First-principles data

Q: What does r2SCAN+rVV10 give for K2La2PaSe6 (C2/m, #12)?
A: The formation energy from the elements is -1.95 eV/atom.

Task: estimate the DFT (r2SCAN) result for Ni4TaTi (P4/mmm, #123).
Answer: formation energy from the elements -0.35 eV/atom

Task: estimate the DFT (r2SCAN) result for NbCr2Pt8 (Immm).
Answer: formation energy from the elements -0.42 eV/atom

Q: What does DFT (r2SCAN) give for NPtSc3 (Pm-3m, #221)?
A: The formation energy from the elements is -1.41 eV/atom.

Q: What does DFT (r2SCAN) give for ordered Cu3Ge0.25Si0.75 (P4/mmm, #123)?
A: The formation energy from the elements is -0.02 eV/atom.

Task: estimate the r2SCAN+rVV10 result for C12H10O2S2 (P21/c).
Answer: formation energy from the elements -0.11 eV/atom

Q: What does DFT (r2SCAN) give for Hf2Pd4Si4Zr (Immm, #71)?
A: The formation energy from the elements is -0.90 eV/atom.

Task: estimate the DFT (r2SCAN) result for Cu3Hf4Rh (Pmmm, #47).
Answer: formation energy from the elements -0.30 eV/atom

Q: What does DFT (r2SCAN) give for La2(HPO3)3·2H2O (P-1, #2)?
A: The formation energy from the elements is -2.11 eV/atom.

Task: estimate the DFT (r2SCAN) result for Au6Mg2Sc (C2/c, #15).
Answer: formation energy from the elements -0.55 eV/atom

Q: What does r2SCAN+rVV10 give for Rb2ErPuTe4 (P2/m)?
A: The formation energy from the elements is -1.54 eV/atom.

Task: estimate the DFT (r2SCAN) result for ZrPd3In2 (P-3m1).
Answer: formation energy from the elements -0.68 eV/atom

Q: What does DFT (r2SCAN) give for CCe2S (R-3m, #166)?
A: The formation energy from the elements is -1.35 eV/atom.

Q: What does r2SCAN+rVV10 give for CaCdISb (R-3m, #166)?
A: The formation energy from the elements is -1.04 eV/atom.

Q: What does DFT (r2SCAN) give for InGa2Al (P4/mmm)?
A: The formation energy from the elements is 0.12 eV/atom.

Task: estimate the DFT (r2SCAN) result for Er5Ir4Si10 (P4/mbm, #127).
Answer: formation energy from the elements -0.96 eV/atom